## CuGa14AlO24 (P1)
r²SCAN results
rigidity modulus: 81 GPa
Young's modulus: 213 GPa

## ZnV2O4 (Fd-3m)
r²SCAN results
rigidity modulus: 71 GPa
Young's modulus: 191 GPa

## AgGa7Al8Sb16 (P1)
GGA-PBEsol results
rigidity modulus: 19 GPa
Young's modulus: 50 GPa

## Ni2Pt3 (I4/mmm)
r²SCAN results
rigidity modulus: 99 GPa
Young's modulus: 262 GPa

## Zr6ON (R32)
r²SCAN results
rigidity modulus: 66 GPa
Young's modulus: 171 GPa

## La(CN2)F (Cmcm)
r²SCAN results
rigidity modulus: 41 GPa
Young's modulus: 110 GPa

## Ca2CdSe3 (C2/c)
r2SCAN+rVV10 results
rigidity modulus: 33 GPa
Young's modulus: 84 GPa

## Ga2BiSb (I-42d)
GGA-PBEsol results
rigidity modulus: 26 GPa
Young's modulus: 65 GPa

## Y3InO6 (P1)
r²SCAN results
rigidity modulus: 61 GPa
Young's modulus: 162 GPa

## Mg2Cd3Se5 (I-4m2)
r2SCAN+rVV10 results
rigidity modulus: 15 GPa
Young's modulus: 42 GPa

## Ag2TeO3 (P21/c)
r2SCAN+rVV10 results
rigidity modulus: 11 GPa
Young's modulus: 30 GPa

## Pr4UN5 (I4/m)
r2SCAN+rVV10 results
rigidity modulus: 92 GPa
Young's modulus: 228 GPa

## Y2GaCrO6 (P21/c)
r²SCAN results
rigidity modulus: 98 GPa
Young's modulus: 254 GPa

## Zr5SiSb2 (I4/mcm)
r2SCAN+rVV10 results
rigidity modulus: 67 GPa
Young's modulus: 171 GPa

## Ti6Al2O (Fm-3m)
r²SCAN results
rigidity modulus: 63 GPa
Young's modulus: 165 GPa

## BaMnTeO6 (P312)
r2SCAN+U+rVV10 results
rigidity modulus: 47 GPa
Young's modulus: 124 GPa

## Bi2CuFeO6 (P21/c)
r2SCAN+U results
rigidity modulus: 71 GPa
Young's modulus: 188 GPa

## Ruddlesden-Popper Sr3Fe2O7
r²SCAN results
rigidity modulus: 81 GPa
Young's modulus: 205 GPa

## YHf3Ir2 (Fd-3m)
r²SCAN results
rigidity modulus: 36 GPa
Young's modulus: 99 GPa

## Nb2Au (I4/mmm)
r²SCAN results
rigidity modulus: 35 GPa
Young's modulus: 99 GPa

## CsAuCl3 (Pm-3m)
r²SCAN results
rigidity modulus: 16 GPa
Young's modulus: 44 GPa

## Cr3Al2B2 (Cmmm)
r²SCAN results
rigidity modulus: 134 GPa
Young's modulus: 314 GPa

## PbFeO(BO3) (Pnma)
r2SCAN+rVV10 results
rigidity modulus: 37 GPa
Young's modulus: 96 GPa

## BaGa12O19 (P63mc)
r²SCAN results
rigidity modulus: 87 GPa
Young's modulus: 226 GPa